DFT results

Within RPBE ΔSCF on r2SCAN+rVV10 geometries, a surface Mo atom (bonded to 2 O and 10 Mo, and to Co of the adsorbate; 1.0 Å below the adsorbate-free surface's top heavy atom) beside reacted dicobalt hexacarbonyl tert-butylacetylene (rearranged) on 0.5 ML O(3-fold hollow)/Mo(110)-(2×1) (coverage = 0.55/nm2) (remark: its lab check passed, but had no case like this; other products may be lower) is found to have an E_B(Mo 3d5/2) (E_F = 0, calibrated to one experimental line) of 228.22 eV and a XPS chemical shift of Mo 3d5/2 from the substrate component of 0.33 eV.